First-principles data

Calculations on FePt2Cd (P4/mmm) with DFT-PBEsol yield a formation energy from the elements of -0.26 eV atom⁻¹.
Calculations on MgCd$_{2}$ZnSe$_{4}$ (R3m, no. 160) with MACE-MPA-0 (machine-learned potential) yield a formation energy from the elements of -0.80 eV atom⁻¹.
With PET-OMAD-S (machine-learned potential), we obtain for PbZn$_{3}$Se$_{3}$Te (Pmm2, no. 25) a formation energy from the elements of -0.46 eV atom⁻¹.
With PET-MAD-S 1.6 (machine-learned potential), we obtain for CsLiAu2F8 (Imm2) a formation energy from the elements of -1.86 eV atom⁻¹.
With r2SCAN+rVV10, we obtain for MgZn4Se3Te2 (R3m) a formation energy from the elements of -0.75 eV atom⁻¹.
Calculations on KHSe (R3m, no. 160) with RPA@r2SCAN (remark: doubtful: it includes the strain energy of another functional's geometry) yield a formation energy from the elements of -0.82 eV atom⁻¹. In the lab, KHSe (R-3m) shows a formation enthalpy of -35.9 kcal/mol (298 K).
Calculations on CdHg$_{3}$ZnTe$_{5}$ (R3m, no. 160) with DFT-PBEsol yield a formation energy from the elements of -0.23 eV atom⁻¹.
With DFT-r2SCAN, we obtain for W$_{5}$Pb (Cmmm, no. 65) a formation energy from the elements of 0.60 eV atom⁻¹.